Computed values

RaSn2O5 in P21/c, (010) surface
functional: HSE06, as a correction to r2SCAN
electron affinity (EA) from the HSE06 hybrid functional: 1.83 eV
ionization energy of the lowest-energy surface (HSE06): 5.84 eV

Ba₂SrTi₂O₇ (11-20) surface in #166
functional: HSE06, with the vacuum from r2SCAN
electron affinity (EA) from the HSE06 hybrid functional: 1.61 eV
ionization energy of the lowest-energy surface (HSE06): 6.74 eV

lanthanum zirconate (2 1 1) surface in #227
functional: HSE06, as a correction to r2SCAN
electron affinity (EA) from the HSE06 hybrid functional: 0.71 eV
HSE06 depth of the valence band maximum below the vacuum level: 6.37 eV

ZnHfTa₂O₈ (1 1 0) surface in #113
functional: HSE06, as a correction to r2SCAN
electron affinity (EA) from the HSE06 hybrid functional: 3.77 eV
HSE06 depth of the valence band maximum below the vacuum level: 8.36 eV

La2MgIrO6 in P21/c, (111) surface
functional: HSE06, as a correction to r2SCAN
remark: about 1.7 eV less on a face of like energy
electron affinity (EA) from the HSE06 hybrid functional: 4.01 eV
HSE06 depth of the valence band maximum below the vacuum level: 5.57 eV

wurtzite AlN in P63mc, (10-10) surface
functional: HSE06, as a correction to r2SCAN
electron affinity (EA) from the HSE06 hybrid functional: 1.04 eV
ionization energy of the lowest-energy surface (HSE06): 6.66 eV
measured: AlN (P63mc): electron affinity = 1.9 eV, ionisation energy = 9.5 eV (air-exposed epitaxial film, unchanged after sputter and anneal, synchrotron ARUPS)

SrGe₄O₉ (10-10) surface in #150
functional: HSE06, as a correction to r2SCAN
remark: a learned potential puts a cut that couldn't be used 0.25 J/m² lower
electron affinity (EA) from the HSE06 hybrid functional: 3.95 eV
HSE06 depth of the valence band maximum below the vacuum level: 9.17 eV